Computed values

AgNiTi in No. 107, gold substitutional on nickel (AuNi), on 1 of 9 sublattice sites / DFT (PBEsol) / energy of substitution: 0.04 eV